DFT results

When cyclic CCCH2CHCCHCHCH adsorbed on the Rh(100) surface is calculated with rev-vdW-DF2 (remark: this method missed its lab check), the reaction energy of formation from gaseous CH4 and gaseous H2 is 7.44 eV.
We ran optB88-vdW//rev-vdW-DF2 on F-precovered Ir(211) (12.8 F per nm²) with adsorbed OH (periodic surface cell of 1.09 square nanometres) (remark: the same calculation in rev-vdW-DF2 missed its lab check on clean surfaces; the layer rearranges into a higher form than its reference, and a lower one may exist) and found that its reaction energy of formation from gaseous H2O and gaseous H2 is -0.02 eV and its adsorption energy difference from the bare surface (positive if weaker) is 0.69 eV.
When adsorbed CH3O on the ruthenium (0001) surface already bearing 1.9 methylcyclopentadienyl groups per square nanometer (periodic surface cell of 1.59 square nanometres) is calculated with rev-vdW-DF2 (remark: this method missed its lab check on clean surfaces), the formation energy referenced to gas-phase CH4, H2O and H2 is 0.43 eV.
When Ni(CH2CHCH2)Cp adsorbed on Al/Ni-terminated NiAl(110) precovered with 12.8 Al per nm² (periodic surface cell of 0.94 square nanometres) is calculated with optB88-vdW//rev-vdW-DF2 (remark: the same calculation in rev-vdW-DF2 missed its lab check on clean surfaces), the formation energy relative to gaseous Ni(CH2CHCH2)Cp is -2.10 eV.
We ran r2SCAN+rVV10//rev-vdW-DF2 on adsorbed CH3NCH on Al/Ru-terminated RuAl(110) (remark: the same calculation in rev-vdW-DF2 missed its lab check; the slab's lower magnetic state isn't used) and found that its formation energy referenced to gas-phase CH4, NH3 and H2 is 1.47 eV.
We ran HSE06 on Al-on-Hf substitutional defect near the amorphous HfO2/amorphous Al2O3 heterointerface (1.1 Å into the amorphous HfO2 from interface 2, at a site bonded to 6 O, Fermi level at the VBM of amorphous HfO2, against fcc Al and hcp Hf) (remark: one site in one model; a hybrid's energy for a metal is a doubtful reference; not checked against measurements) and found that its defect formation energy E_f for q = 0 is 3.82 eV and its defect formation energy E_f for q = -1 is 4.88 eV.